Task: estimate the TASK result for VCo3Al2 in P4/mmm.
Answer: density of electronic states g(E) within roughly 0.2 eV on either side of the Fermi level 0.540 states/eV per atom, spin polarisation of the electronic states near the Fermi level 81.22 % and max. atomic spin moment m$_s$ 1.050 Bohr magnetons

Q: What does rVV10 give for Pt2 Se4 Ta1 Te2 in C2/m (remark: without LO-TO splitting)?
A: The ω$_{max}$(Γ) is 189 cm-1.

Q: What does LDA give for Rb2LiIrF6 in Fm-3m?
A: The mean atomic volume is 13.0 Å³ per atom.

Q: What does MACE-MPA-0 (machine-learned potential) give for Mo3 W4 in R3m?
A: The mean atomic volume is 15.9 Å³ per atom.

Q: What does PBEsol give for Zr5Ta in P-62m (on the lattice of Ti5Ta)?
A: The lowest optical phonon frequency at Γ (imaginary shown as negative) is -87.69 cm-1.

Task: estimate the revPBE0 result for HfZr3SSe7 in P3m1.
Answer: computed electronic band gap 1.73 eV

Task: estimate the PBEsol+SOC result for Al2 Cu1 Ti1 in P4mm.
Answer: density of electronic states g(E) within roughly 0.2 eV on either side of the Fermi level 0.675 states/eV per atom and average band velocity magnitude at E$_F$ 3.726 10⁵ m/s

Task: estimate the HSEsol result for Ti (titanium) in P6/mmm (under uniaxial strain of +1.5% in the [0001] direction, other dimensions fixed) (remark: without LO-TO splitting).
Answer: ω$_{max}$(Γ) 249 cm-1

Q: What does r2SCAN give for Br2 I1 In1 in C2/m?
A: The CBM effective mass is 0.42 m_e.

Task: estimate the LDA result for Bi1 Ga1 O4 in Cmmm.
Answer: mean atomic volume 11.6 Å³ per atom

Task: estimate the PBEsol result for HfRu2In in Fm-3m.
Answer: bulk elastic modulus 203 GPa

Q: What does HISS+SOC give for Ni1 O6 S1 Sr1 in P312?
A: The computed minimum vertical band gap is 3.984 eV, the VRH shear modulus G is 76.78 GPa, the Young's modulus (Voigt–Reuss–Hill average) is 196.4 GPa, the C$_{11}$ is 332.2 GPa, the C$_{12}$ is 118.4 GPa and the C$_{13}$ is 71.40 GPa.